Calculated properties

r2SCAN gives the F-43m phase of InAs with Ga-for-In substitution at 6.25% of the In positions (doping level 1.1×10²¹ cm⁻³) (periodic array of neutral dopants, at the undoped r2SCAN+rVV10 lattice, no spin-orbit coupling) (remark: not checked against measurements) a folding-corrected conduction band slope dE/dk relative to the undoped band's, at the energy one electron per dopant would fill up to of 1, an unfolded CB spectral weight at E_F assuming 1 e⁻ per dopant of 98 %, a Ga-derived fraction of the conduction band (CB) at the nominal Fermi level for one electron per impurity of 4.1 % and a projection of the pristine host conduction band onto the atom the dopant replaces, at the Fermi energy assuming one electron per dopant of 3.4 %.
HSE06 on r2SCAN geometries predicts that InAs (F-43m) with B on 3.12% of the In sites (5.6×10²⁰ cm⁻³) (periodic array of neutral dopants, at the undoped r2SCAN+rVV10 lattice, no spin-orbit coupling) (remark: not checked against measurements) has a folding-corrected conduction band slope dE/dk relative to the undoped band's, at the energy one electron per dopant would fill up to of 0.95, an unfolded CB spectral weight at E_F assuming 1 e⁻ per dopant of 79 %, a B-derived fraction of the conduction band (CB) at the nominal Fermi level for one electron per impurity of 1.9 % and a projection of the pristine host conduction band onto the atom the dopant replaces, at the Fermi energy assuming one electron per dopant of 1.9 %.